Within rSCAN, 4H-silicon carbide (+2.4% biaxial strain parallel to (0001)) is found to have a calculated minimum direct energy gap of 3.685 eV. Experiment gives unstrained SiC (3C, F-43m) a smallest direct gap of 6.0 eV (298 K).
InFeO₃ in R32, #155 was studied in PBEsol (remark: not the ground state), where its D_calc equals 6.343 g/cm3, its mean nearest-neighbor separation equals 2.047 Å, its unit-cell parameter a equals 5.315 Å, its lattice parameter c equals 14.04 Å and its mean bond length between the In site and its 6 nearest neighbours equals 2.184 Å.
CrVCSi in R3m, #160 was studied in PBEsol, where its density of states N(E) averaged over approximately E_F ± 0.2 eV equals 1.081 states/eV per atom, its average Fermi velocity equals 2.296 10⁵ m/s, its DOS spin polarization near E_F equals -6.43 % and its maximum spin magnetic moment on a single atom equals 0.268 Bohr magnetons.
Within SevenNet-0 (machine-learned potential), FeCrO₃ in R3c, #161 is found to have a min. optical phonon freq. at Γ (imag. as negative) of 158.8 cm^-1.
Within PBE, PbSiC₂ in P6₃mc, #186 is found to have a mean atomic volume of 14.3 Å³ per atom.
CaBaF₄ in P4/mmm, #123 ((001) in-plane biaxial strain of +3%, no out-of-plane cell relaxation) was studied in LDA, where its energy relative to the unstrained structure equals 15.84 meV atom⁻¹ and its avg. in-plane stress (+ = tension) equals 5.133 GPa.
SnZrHfO₆ in P3m1, #156 was studied in PBE, where its hole effective mass m_h* harmonically averaged over directions equals 0.997 m₀.
Within r²SCAN, KLiTa2O6 in R3 (-1.5% biaxial strain in the (0001) plane) is found to have an energy relative to the unstrained structure of 3.366 meV atom⁻¹ and an avg. in-plane stress (+ = tension) of -2.927 GPa.